amorphous SiO$_2$ with 4.1×10¹⁴ OH/cm², bis(N,N'-diisopropylacetamidinato)cobalt adsorbed on a full inhibitor layer of (dimethylamino)trimethylsilane (bound by SiMe3(NMe2) + H* → SiC3H9* + C2H7N; 2.8 per nm²), 1.45 nm² cell | transition-state theory on ωB97M-V//r²SCAN+rVV10 (remark: not checked against measurements; one patch of a glass that a learned potential made; the slab has a lower form; with estimated vibrations) | lg(k$_{des}$/s⁻¹), molecular desorption, T = 150 °C 9.9 | lg(k$_{des}$/s⁻¹), molecular desorption, T = 250 °C 11.8 | lg(k$_{des}$/s⁻¹), molecular desorption, T = 350 °C 13.1
amorphous HfO$_2$ with 6.7×10¹⁴ OH/cm², MoOCl4 adsorbed, 1.19 nm² cell, gas at 10 Pa | transition-state theory on r²SCAN+rVV10 (remark: not checked against measurements; includes a rearrangement of the surface; one patch of a glass that a learned potential made) | log10 of the fractional coverage of physisorbed or chemisorbed intact molecules in equilibrium with the gas at 250 °C, not counting reactions 0.0
bare TiN(100), MoCl5 adsorbed on a full inhibitor layer of diethyl sulfide (bound by Et2S → C2H5S* + C2H5*; 2.2 per nm²), 1.78 nm² cell | transition-state theory on optB88-vdW//r²SCAN+rVV10 (remark: not checked against measurements; with estimated vibrations) | activation energy for molecular desorption from the Arrhenius equation at 400 °C 3.17 eV | lg(k$_{des}$/s⁻¹), molecular desorption, T = 250 °C -11.2 | lg(k$_{des}$/s⁻¹), molecular desorption, T = 400 °C -4.4 | lg(k$_{des}$/s⁻¹), molecular desorption, T = 550 °C -0.1
Ru(0001), with a quarter layer of O in hcp hollows (2×2), reaction Ru(EtCp)2 → C14H17Ru* + H* (by C-H scission, on the surface's metal atoms; Ru(EtCp)2 = bis(ethylcyclopentadienyl)ruthenium) at a full inhibitor layer of aniline (bound by aniline → C6H6N* + ½ H2; 4.0 per nm²), 1.76 nm² cell | r²SCAN+rVV10 (remark: not checked against measurements) | transition-state level, with the zero of energy at the separated reactants 1.33 eV | E$_{TS}$ − E$_{IS}$, with the adsorbed state as initial state (IS) 2.05 eV | inhibitor-induced shift in transition-state energy (inhibited minus uninhibited surface, each at its best site) 2.43 eV | energy of the adsorbed products relative to the separated reactants 0.70 eV
clean (111) facet of Cu, reaction Ru(chd)(CO)3 → Ru(CO)3* + chd* (Ru(chd)(CO)3 = tricarbonyl(1,3-cyclohexadiene)ruthenium) at a full inhibitor layer of acetylacetone (enol) (bound by Hacac → C5H7O2* + ½ H2; 2.7 per nm²), less one molecule per cell,, 1.48 nm² cell | rev-vdW-DF2//r²SCAN+rVV10 (remark: not checked against measurements; a higher saddle may lie on the way; the inhibitors move aside, over an unknown barrier) | transition-state level, with the zero of energy at the separated reactants -0.31 eV | E$_{TS}$ − E$_{IS}$, with the adsorbed state as initial state (IS) 0.45 eV | inhibitor-induced shift in transition-state energy (inhibited minus uninhibited surface, each at its best site) 0.21 eV
clean (110) facet of W, reaction Zr(NMe2)4 → C8H23N4Zr* + H* (by C-H scission; Zr(NMe2)4 = tetrakis(dimethylamido)zirconium) at a full inhibitor layer of aniline (bound by aniline → C6H6N* + ½ H2; 2.7 per nm²), 1.48 nm² cell | rev-vdW-DF2//r²SCAN+rVV10 (remark: not checked against measurements; a product has no bond to the surface, and might desorb) | energy of the adsorbed products relative to the separated reactants -0.16 eV
amorphous Si3N4 with 4.3 NH2 and 4.3 NH per nm², carrying the product of CoCp(CO)2 → Co(C5H5)(CO)* + CO, reaction Co(C5H5)(CO)* + H2 → CoH(C5H5)(CO)* + H* (with that H on an atom that held the fragment), 1.16 nm² cell | ωB97M-V//r²SCAN+rVV10 (remark: not checked against measurements; a spin crossing wasn't calculated; from a constrained structure, not a true saddle; its edge-sharing tetrahedra may be unusually reactive; its electronic state is in doubt; one patch of a glass that a learned potential made; the precursor's own reaction is doubtful; the slab has a lower form) | transition-state level, with the zero of energy at the separated reactants 0.02 eV